Computed values

According to harmonic transition-state theory on rev-vdW-DF2, the conversion of surface-bound RhCl(CO)₂ and BH₂ into surface-bound Rh(CO)₂ and BH₂Cl on Rh(100) (remark: this method missed its lab check on barriers; only an estimate, as no saddle converged; further bonds break past the saddle) has a 200 °C forward rate constant per site at unit coverages, log10(k/s⁻¹) of 0.4, a 300 °C forward rate constant per site at unit coverages, log10(k/s⁻¹) of 2.6, a 400 °C forward rate constant per site at unit coverages, log10(k/s⁻¹) of 4.1 and a log10 of the site-normalized backward rate constant in s⁻¹ at unit coverages, 300 °C of 10.1.

According to harmonic transition-state theory on r2SCAN+rVV10//rev-vdW-DF2, the reaction Ru(CH2CHCHCH2)(PhEt)* + O* → Ru(PhEt)* + CH2CHCHCH2O* on Ru(0001) precovered with 5.0 O per nm² (1.59 nm² cell, PhEt: ethylbenzene) (remark: the same calculation in rev-vdW-DF2 missed its lab check on clean surfaces' barriers; a pose with a barely broken bond is lower; an adsorbed state may be short-lived; the barrier may be far too high, as the path may not begin at the reactant's lowest pose; only an estimate, as no saddle converged; may be too fast, as any rise to the separated fragments isn't counted) has a 200 °C forward rate constant per site at unit coverages, log10(k/s⁻¹) of -10.6, a 300 °C forward rate constant per site at unit coverages, log10(k/s⁻¹) of -6.3 and a 400 °C forward rate constant per site at unit coverages, log10(k/s⁻¹) of -3.3.